Au8Al16H (Imm2, #44), non-spin-polarized by DFT (r2SCAN) => formation energy per atom -0.42 eV/atom